[DFT (r2SCAN)] amorphous In-Zn oxide (In:Zn = 5:1), O atom (bonded to 3 In at 2.04 to 2.14 Å), defect-free, quenched sample 1 (remark: such values missed their lab check; a learned potential made the glass): quadrupole coupling C_Q of ¹⁷O = 4.73 MHz, field-gradient asymmetry η = 0.80
[DFT (r2SCAN)] a-In–Ga–Zn–O with cation ratio In:Ga:Zn = 1:2:1, O atom (bonded to 1 In and 2 Ga; 3.67 Å from the defect) at an O vacancy (charge +2; the missing O was bonded to 1 Ga and 3 Zn; nearest metals Zn at 2.2 Å, Zn at 2.4 Å, Ga at 2.7 Å, Zn at 2.9 Å and In at 3.5 Å) (remark: such values missed their lab check; a learned potential made the glass): quadrupole coupling C_Q of ¹⁷O = 6.01 MHz, field-gradient asymmetry η = 0.47